Calculated properties

## isolated slab with 6 metal-atom layers built from bulk ferroelectric Pca21 HfO2 in the (010) orientation, polar along c, each face carrying 2 × 2 F in place of 2 O per 26 Å²
one-shot HSE06 on r2SCAN+rVV10 orbitals and geometries results
remark: not checked against measurements; it may have no barrier to the lower form; only metastable
surface formation energy (mean of both faces, relative to the crystal and free HF and H2O at 0 K): -1.0 J m⁻²
E − E_ref (ref.: bulk monoclinic P21/c with isolated HF and H2O at 0 K): -209.9 meV per cation

## m-Hf0.5Zr0.5O2 (110) slab in vacuum (P21/c, 8 cation layers), Hf/Zr in alternate layers, double-sided adsorption, 3 NH3 per side, cell area 38 Å²
r2SCAN+rVV10 results
remark: not checked against measurements
surface formation energy (mean of both faces, relative to the crystal and free NH3 at 0 K): 0.3 J m⁻²
relative energy (references: bulk monoclinic P21/c and free NH3, 0 K): 103.1 meV per cation
bulk energy of the parent phase with respect to monoclinic P21/c bulk: 0.4 meV per cation
E_ads per NH3 on the clean slab (negative if exothermic): -1.160 eV